First-principles data

When the band of the symmetric Ge-H stretch of GeH3 bonded to Si (one mode per cell) at the reacting site after the step GeH4(g) → GeH3* + H* (at two neighbouring top atoms (bare Si and bare Si)) on otherwise H-passivated (111) surface of Si (1.2 nm² surface cell) is calculated with r²SCAN+rVV10 (remark: the product may have lower forms), the average length of the stretching bonds is 1.530 Å and the k_∥ (Cartesian, interatomic, along the bond) is 15.6 eV/Å².

When aqueous-phase H3O⁺-mediated hydrolysis of the Si–N linkage in hydrogen-rich nitride or polysilazane modeled as the SiH2(NH2)-NHSiH3 cluster (associative attack at 1 molar etchant, with 3 more water molecules included explicitly) is calculated with ωB97M-V/SMD//B3LYP-D4 (remark: this method missed its lab check; no saddle was found, so a constrained structure stands in for it), the electronic energy of the first transition state (Si-O bond formation) relative to the separated reactants is -59.8 kJ mol⁻¹ and the relative electronic energy of TS4 (Si–N bond breaking, separated reactants set to zero) is -88.7 kJ mol⁻¹.

We ran HSE06 on r²SCAN geometries on an O atom (bonded to 2 In and 1 Zn; 2.94 Å from the defect) at an O vacancy (charge 0; the missing O was bonded to 1 In, 1 Ga and 2 Zn; nearest metals In at 1.7 Å, Ga at 1.7 Å, Zn at 2.4 Å, Zn at 2.8 Å and In at 3.6 Å) in amorphous InGaZnO4 (remark: such values missed their lab check; a learned potential made the glass) and found that its ¹⁷O QCC (C_Q) is 4.11 MHz.

We ran RPBE on rescaled r²SCAN geometries on the F-F pair (F on Cu's site) in Cu (Fm-3m) (108-site supercell, 2.45 Å apart, on lattice sites 2.53 Å apart, sharing no host neighbours) (remark: the same calculation in r2SCAN missed its lab check on indium's pairs in Cu and Ag) and found that its E_b (positive if bound) is 0.469 eV.

When the reaction Mo(NtBu)2(NMe2)2 → Mo(NtBu)2(NMe2)* + NMe2* (Mo(NtBu)2(NMe2)2 = bis(tert-butylimido)bis(dimethylamido)molybdenum) at a full inhibitor layer of 3-hexyne (bound by hexyne → C6H9* + ½ H2; 3.4 per nm²), less one molecule per cell, on clean W(110) (supercell area 1.48 nm², p_gas = 10 Pa) is calculated with transition-state theory on rev-vdW-DF2//r²SCAN+rVV10 (remark: not checked against measurements; a higher saddle may lie on the way; the inhibitors move aside, over an unknown barrier; with estimated vibrations), the Arrhenius E_a of the reaction from the adsorbed state at 250 °C is 3.84 eV, the common logarithm of the forward reaction rate coefficient (per second, from the adsorbed state) at 250 °C is -27.7 and the log10 γ (γ = reaction probability per collision) at 250 °C is -41.0.

When the initial uptake of (2,4-dimethylpentadienyl)(ethylcyclopentadienyl)ruthenium after the inhibitor butanethiol (100 Pa; a full layer wherever it stays) on clean TiN(100) vs. a-SiO2 with 4.1 OH/nm² (at 10 Pa precursor) is calculated with transition-state theory on optB88-vdW//r²SCAN+rVV10 (no better than guessing on published processes) (remark: r2SCAN+rVV10 missed its lab check on sticking probabilities; first steps on ideal surfaces, not a film's selectivity; one patch of a glass that a learned potential made; the slab has a lower form; this approach missed its lab check on selectivity; uptake on SiO2 is rough; uptake on TiN(100) is rough), the log10 of the uptake rate on TiN(100) over that on SiO2 at 250 °C is -69.8 and the log10 of the uptake rate on TiN(100) over that on SiO2 at 350 °C is -59.6.

We ran harmonic transition-state theory on RPBE//rev-vdW-DF2 on Al(C2H5)3Cl(a) → Al(C2H5)3(a) + Cl(a) on RhAl(110)-Al/Rh (remark: the barrier may be too low, as DFT didn't follow the whole path) and found that its log10(k_f/s⁻¹) at 200 °C is 10.3, its log10(k_f/s⁻¹) at 300 °C is 10.8, its log10(k_f/s⁻¹) at 400 °C is 11.2 and its log10(k_rev/s⁻¹) at 300 °C, per site at unit coverages is 9.3.

When the Si_Hf-O_i complex in ordered Hf0.5Zr0.5O2 (Pc) (ordered alloy, ground-state structure in each charge state) is calculated with r2SCAN (remark: not checked against measurements), the V_rel (q = -2, E_F = VBM) is 7.8 Å³, the ΔV_rel (q = -2, E_F = E_C) is 3.6 Å³, the dΔE_f/dε for (001) in-plane biaxial strain (positive in tension), q = -2, ε_F = 0 at the VBM is 14 meV/% and the strain coefficient of the formation energy for uniaxial stress along [100], tension positive, charge state q = -2, E_F = VBM is 11 meV/%.

When CH3N(C)CH2CH2NCH3(a) → CH3N(C)CH2CH2NCH2(a) + H(a) on NiAl(110)-Al/Ni is calculated with harmonic transition-state theory on r²SCAN+rVV10//rev-vdW-DF2 (remark: the same calculation in rev-vdW-DF2 missed its lab check on barriers), the log10(k_f/s⁻¹) at 200 °C is 5.9, the log10(k_f/s⁻¹) at 300 °C is 7.1, the log10(k_f/s⁻¹) at 400 °C is 7.9 and the log10(k_rev/s⁻¹) at 300 °C, per site at unit coverages is 5.4.

We ran rev-vdW-DF2 on O in place of one Nb atom 1.2 Å below the Si-terminated NbSi2(10-12) surface (O relaxes off the site) (remark: this method missed its lab check on pure metals) and found that its O_Nb defect formation energy with chemical potentials from gas-phase H2O minus H2 for O and the elemental solid for Nb is 1.57 eV and its segregation energy relative to the equivalent site 4.1 Å below the surface (negative if this site is favored) is -2.44 eV.

When an In atom (bonded to 7 O at 2.17 to 2.45 Å) in amorphous indium gallium zinc oxide with an atomic ratio of In:Ga:Zn = 10:1:1 (sample 2, generated by quenching, no defect introduced) is calculated with HSE06 on r²SCAN geometries (remark: such values missed their lab check, which had only other elements; a learned potential made the glass), the C_Q(¹¹⁵In) is 214 MHz.

We ran r2SCAN on the point defect Hf_Ag in Ag (Fm-3m) and found that its point-defect relaxation volume from a 216-site supercell calculation is 3.9 Å³, its shortest defect–Ag distance is 2.92 Å and its QTAIM charge of the Hf defect atom is 1.64 e.

When the reaction TiF4* + SiCl3* → TiF3* + SiCl3F* on Si-terminated C49-TiSi2(021) (axes a < c < b) is calculated with harmonic transition-state theory on optB88-vdW//rev-vdW-DF2 (remark: the same calculation in rev-vdW-DF2 missed its lab check on barriers; the surface itself rearranges; the saddle is only one stage's, and another may be higher; DFT didn't follow the whole path), the log10(k_rev/s⁻¹) at 300 °C, per site at unit coverages is 4.4.

We ran harmonic transition-state theory on rev-vdW-DF2 on the reaction Co(iPr-amd)2* → Co(CH3CH(CH2)NC(CH3)NCH(CH3)CH3)(iPr-amd)* + H* on Al/Co-terminated CoAl(110) (iPr-amd: N,N'-diisopropylacetamidinate) (remark: this method missed its lab check on barriers; the program warned about an electronic state) and found that its log10(k_f/s⁻¹) at 200 °C is 5.8, its log10(k_f/s⁻¹) at 300 °C is 6.5 and its log10(k_f/s⁻¹) at 400 °C is 7.0.

When HfO2:In (Pca2₁, 12.5% cation-site substitution, 3.12% of O sites vacant for charge balance) (σ = 0, single SQS configuration, Hf28In4O62) is calculated with r2SCAN (remark: not checked against measurements), the a is 5.247 Å, the lattice constant b is 5.053 Å and the c-axis length is 5.088 Å.

When single W atom on freestanding h-BN monolayer with a 21.8° tilt grain boundary of pentagon-heptagon (5-7) pairs containing N-N bonds (at the saddle point for penetration through the sheet) is calculated with r²SCAN+rVV10 (remark: the highest hop lies on one face, not in the crossing), the energy penalty for distorting the sheet is 1.55 eV.

We ran transition-state theory on r²SCAN+rVV10 on an isolated Cu adatom on one Pt layer pseudomorphic with Ir(111) (remark: not checked against measurements; the added element's arrangement is assumed) and found that its adatom hop rate per path along the easy diffusion direction at 25 °C is 2.7e+09 s⁻¹, its adatom hop rate per path along the easy diffusion direction at 100 °C is 1.1e+10 s⁻¹ and its adatom hop rate per path along the easy diffusion direction at 250 °C is 5e+10 s⁻¹.

We ran LAK on r²SCAN geometries on an O atom (bonded to 2 Ga and 2 Zn; 2.94 Å from the defect) at an O vacancy holding one H (charge +1; as H on metal; the missing O was bonded to 1 In, 1 Ga and 2 Zn; nearest metals Ga at 1.9 Å, Zn at 2.0 Å, In at 2.5 Å, Zn at 2.6 Å and Zn at 3.3 Å) in amorphous indium gallium zinc oxide with an atomic ratio of In:Ga:Zn = 1:1:4 (remark: such values missed their lab check; a learned potential made the glass) and found that its ¹⁷O QCC (C_Q) is 2.68 MHz.

When the reaction Si2* → 2 Si* on Si-terminated tetragonal MoSi2(112) is calculated with harmonic transition-state theory on RPBE//rev-vdW-DF2 (remark: the surface itself rearranges; the saddle has no imaginary mode on a rigid slab), the log10(k_f/s⁻¹) at 200 °C is 10.8, the log10(k_f/s⁻¹) at 300 °C is 11.1 and the log10(k_f/s⁻¹) at 400 °C is 11.4.

When an isolated neutral Cl–Nb atom pair (head-on approach along the lowest potential curve found, at the stated c.m. energy) is calculated with scalar-relativistic Hartree-Fock (remark: not checked against measurements), the apsis of the collision at 1 eV is 1.820 Å, the apsis of the collision at 3 eV is 1.742 Å, the apsis of the collision at 10 eV is 1.573 Å, the apsis of the collision at 30 eV is 1.339 Å, the apsis of the collision at 100 eV is 1.051 Å and the apsis of the collision at 300 eV is 0.799 Å.

When an O atom (bonded to 2 Ga and 1 Zn; 2.71 Å from the defect) at interstitial H (charge -1; as H on metal; nearest metals Zn at 1.7 Å, Zn at 1.9 Å, Ga at 2.4 Å, Ga at 3.2 Å and Zn at 3.3 Å) in amorphous gallium zinc oxide with an atomic Ga:Zn ratio of 1:1 is calculated with r2SCAN (remark: not checked against measurements; a learned potential made the glass; usually not the lowest form at this charge; without the cell's charged background, about 0.2 eV higher per unit of positive charge; with the core hole its sign may differ), the initial-state O 1s core-level binding energy shift relative to the O average in the defect-free film is 0.08 eV and the initial-state oxygen 1s core-electron binding energy minus that of the same atom without the defect is -0.03 eV.

When a shorted capacitor of tetragonal (P4mm) PbTiO3 (001) between Al(001) electrodes (17 cation planes thick, ending in PbO, fcc Al strained to fit the film, abrupt single-domain model, at the interface that the polarization points toward) is calculated with r²SCAN+rVV10 (remark: not checked against measurements), the interplanar distance from the film's interfacial cation layer to the nearest electrode plane is 2.82 Å, the buckling of the interfacial electrode plane is 0.16 Å, the electrode Bader charge (half nearest the interface) is -0.45 e/nm², the average Bader charge per O atom in the film's outermost O layer is -1.17 e and the greatest out-of-plane protrusion of the film's O atoms past its interfacial cation layer is -0.48 Å.

We ran detailed balance with unit sticking on r²SCAN+rVV10//rev-vdW-DF2 on AlH2(CH3) adsorbed on the Al-terminated θ-CuAl2(001) surface (remark: the same calculation in rev-vdW-DF2 missed its lab check on binding energies) and found that its log10 k_des (s⁻¹) at 200 °C is -4.7, its log10 k_des (s⁻¹) at 300 °C is -0.9 and its log10 k_des (s⁻¹) at 400 °C is 1.7.

When an inhibitor layer of 1,2,4-triazole (bound by triazole + OH* → C2H2N3* + H2O) on amorphous SiO2 film surface with an areal OH density of 4.1/nm² (A = 1.45 nm², θ = 0.7 molecules nm⁻²) is calculated with r²SCAN+rVV10 (remark: one patch of a glass that a learned potential made; the slab has a lower form; this layer may not form), the mean N–Si bond distance between adsorbate and surface is 1.77 Å, the mean fragment charge (Bader) for the largest adsorbed piece of a molecule is -0.76 e and the Δμ per cell vs. the uninhibited surface (positive for positive end outward) is -0.10 e Å.

We ran LDA on wurtzite AlN with Mg on 25% of the cation sites and Ta on 12.5% of the cation sites ((0001) film at 0% biaxial strain, one quasi-random Al30Mg12Ta6N48 cell) (remark: not checked against measurements) and found that its ε_⊥^S (static, E ⊥ c) is 9.27 and its c-axis static dielectric constant, strain-clamped is 11.97.

When a P4mm PbZr0.5Ti0.5O3(001) ferroelectric capacitor with SrO-terminated SrRuO3(001) top and bottom electrodes in short circuit (17 cation planes thick, ending in (Zr,Ti)O2, ordered alloy, cubic perovskite SrRuO3 strained to fit the film, abrupt single-domain model, planes counted from the interface that the polarization points away from) is calculated with r²SCAN+rVV10 (remark: not checked against measurements), the average cation Bader charge in cation layer 1 is 2.46 e, the average cation Bader charge in cation layer 2 is 1.41 e, the average cation Bader charge in cation layer 3 is 2.47 e, the average cation Bader charge in cation layer 4 is 1.41 e, the average cation Bader charge in cation layer 5 is 2.47 e and the average cation Bader charge in cation layer 6 is 1.41 e.

We ran a collision-limit estimate on r²SCAN-D4//PBE0-D3(BJ) on the gas-phase reaction ZnI2 → ZnI + I (remark: not checked against measurements) and found that its log10 of an upper bound on the high-pressure rate constant in s⁻¹ at 200 °C is -16.6, its log10 of an upper bound on the high-pressure rate constant in s⁻¹ at 300 °C is -10.7 and its log10 of an upper bound on the high-pressure rate constant in s⁻¹ at 400 °C is -6.6.

We ran transition-state theory on HSE06-D3(BJ)//r²SCAN+rVV10 on the reaction C2H5O* + H2 → EtOH + H* at a full inhibitor layer of ethanol (bound by EtOH + OH* → C2H5O* + H2O; 5.4 per nm²) on amorphous Al2O3 film surface with an areal OH density of 7.2/nm² (supercell area 1.11 nm², p_gas = 10 Pa) (remark: r2SCAN+rVV10 missed its lab check on layers' densities and losses; one patch of a glass that a learned potential made; the reference surface relaxed to a lower form; the slab has a lower form) and found that its Arrhenius E_a of the reaction from the adsorbed state at 250 °C is 1.48 eV, its common logarithm of the forward reaction rate coefficient (per second, from the adsorbed state) at 250 °C is -2.9, its lg(k_rev/s⁻¹), T = 250 °C is 12.3, its Arrhenius-form activation energy for release of the gaseous product from the surface at 250 °C is 0.54 eV, its log10 of the desorption rate constant of the gaseous product in s⁻¹ at 250 °C is 12.9 and its log10 γ (γ = reaction probability per collision) at 250 °C is -17.1.

When the aqueous cleavage of the Ga-O bond of Ga(OH)2(H2O)-OSn(OH)3 (a cluster model of an oxide of In, Ga, Zn or Sn, such as IGZO or ITO) by water (hydrolysis pathway, in pure water, 3 extra water molecules treated explicitly) is calculated with r²SCAN-D4/SMD//B3LYP-D4 (remark: this method missed its lab check; includes the metal's uptake of water; the metal may hold too few waters; forms with a further bridge, which can be much lower, were left out), the G_rel of the reactant complex (RC) at 25 °C, with the infinitely separated reactants set to zero is -55.3 kJ mol⁻¹, the activation free energy ΔG‡ for breaking the Ga-O bond at 25 °C (referenced to infinitely separated reactants) is -29.3 kJ mol⁻¹ and the product-complex free energy at 25 °C, referenced to the free reactants is -51.5 kJ mol⁻¹.

When gaseous CF3OO⁺ (triplet, in loosely held pieces, cation of: trifluoromethylperoxyl radical) is calculated with PBE0-D3(BJ)//ωB97X-D3(BJ) (remark: the singlet is spin-contaminated, so the true gap is probably about twice this), the electronic energy difference (singlet minus triplet) is 0.42 eV.

We ran r²SCAN+rVV10 on one Pt adatom on free-standing graphene with an alternating N,O rim-substituted divacancy (4 substituted sites) (where the atom settles on the sheet) and found that its Bader charge on the Pt atom is 0.41 e and its distance of closest approach between Pt and N atoms is 2.05 Å.

We ran r²SCAN-D4//ωB97X-D3(BJ) on the gas-phase dissociative ionization e⁻ + Pt(PMe3) → Pt⁺ + PMe3 + 2 e⁻ (remark: not checked against measurements; includes a large, rough spin-orbit shift) and found that its 0 K thermochemical threshold energy is 12.70 eV.